Calculated properties

Crystal; Symmetry; Theory; Remark; Result
cubic Ca2Sc6O; #225; GGA-PBEsol; -; lowest q = 0 optical phonon frequency ν_opt (minus sign if imaginary) 93.65 cm⁻¹
orthorhombic ordered LaNiAs0.5Sb0.25P0.25; #44; optB86b-vdW; doubtful: it includes the strain energy of another functional's geometry; ΔE_mix vs. P-6m2 La2Ni2AsP and P-6m2 La2Ni2AsSb -1.438 meV/atom